crystal & space group & system & method & remark & result & measured \\
\hline
Au1 Bi2 Cu1 Sr4 & P4/mmm & - & LDA (VWN) & doubtful: the gap is so narrow that the bands may be crossed or inverted & computed lowest direct bandgap 0.055 eV & - \\
Mg8 S16 Si3 Ti1 & Pm & - & evGW0@r2SCAN & - & computed lowest direct bandgap 4.447 eV & - \\
ordered ZrMo$_{1.5}$W$_{0.5}$O$_{8}$ & P1 & (001) biaxial strain, ε = +1% & PBEsol & - & computed lowest direct bandgap 3.020 eV & - \\
ordered Hf$_{0.25}$Zr$_{0.5}$Ti$_{0.25}$O$_{2}$ & C222 & (010) biaxial strain, ε = -1.5% & GW (G0W0@r2SCAN) & - & computed lowest direct bandgap 5.184 eV & - \\
C22I14 & C2/m & - & ωB97X & - & computed lowest direct bandgap 6.426 eV & - \\
Cl1 Co1 S1 & C2/m & - & HSE06 & - & computed lowest direct bandgap 2.543 eV & - \\
C14H4S12 & P-1 & -1.2% biaxial strain in the (010) plane & r2SCAN+D3(BJ) & - & computed lowest direct bandgap 1.148 eV & - \\
rutile TiO$_{2}$ & - & - & evGW0@r2SCAN & - & computed lowest direct bandgap 3.538 eV & smallest direct gap = 3.2 eV (rutile) \\
SbGaS3 & R3m & - & r2SCAN+D3(BJ) & - & computed lowest direct bandgap 1.018 eV & - \\
Br3 C2 N1 & P2$_{1}$/c & at 1.5 GPa & B3LYP+SOC & - & computed lowest direct bandgap 4.383 eV & - \\
ordered ZnS$_{0.5}$Se$_{0.25}$Te$_{0.25}$ & Pm & (001) biaxial strain, ε = -1.6% & HSE06 & - & computed lowest direct bandgap 1.612 eV; hole effective mass (harmonic mean over directions) 0.336 m₀; E(ε) − E(0) 4.306 meV per atom; average in-plane stress (tensile positive) -1.904 GPa & - \\
Ag2 Cs3 I1 & P4/mmm & uniaxial [100] strain of +3%, laterally clamped & HSE06 & - & computed lowest direct bandgap 1.313 eV; E(ε) − E(0) 2.151 meV per atom; uniaxial normal stress (compression negative) 0.455 GPa & - \\
trirutile-type Li$_{2}$TiF$_{6}$ & - & (100) biaxial strain, ε = +0.8% & HSE06 & - & computed lowest direct bandgap 6.688 eV & - \\
ordered Zn$_{0.5}$Cd$_{0.5}$Te & P-4m2 & - & HSE06 & - & computed lowest direct bandgap 1.761 eV & - \\
Br6 Sn1 Tl2 & Fm-3m & same cell size and shape as Tl$_{2}$SnCl$_{6}$ & HSE06 & - & computed lowest direct bandgap 1.826 eV & - \\
Br4 C4 S3 & P-1 & - & HISS+SOC & - & computed lowest direct bandgap 3.008 eV & - \\
Cd5 S2 Te4 Zn1 & Cm & (001) biaxial strain, ε = +3% & HSE06 & - & computed lowest direct bandgap 1.213 eV; average in-plane stress (tensile positive) 2.329 GPa & - \\
CaS2C2O6F6 & R-3 & - & HSE06+D3(BJ) & - & computed lowest direct bandgap 8.790 eV & - \\
MgZnIn4O8 & Amm2 & - & HSE06 & - & computed lowest direct bandgap 2.726 eV; median ħω of optical transitions 9.347 eV & - \\
Sn4S3Te & Amm2 & +1.6% biaxial strain in the (100) plane & HSE06 & - & computed lowest direct bandgap 0.202 eV & - \\
Au5 Cl2 P1 S4 & Cm & - & HSE06 & - & computed lowest direct bandgap 2.417 eV & - \\
C$_{20}$H$_{10}$N$_{2}$ & P-1 & - & HSE06+D3(BJ) & - & computed lowest direct bandgap 1.537 eV; hole effective mass (harmonic mean over directions) 2.932 m₀ & - \\
C1 O1 Se1 & R3m & - & HSE06+D3 & - & computed lowest direct bandgap 5.474 eV; hole effective mass (harmonic mean over directions) 2.760 m₀ & - \\
TaVP2O10 & P4mm & - & PBEsol & - & computed lowest direct bandgap 1.694 eV & - \\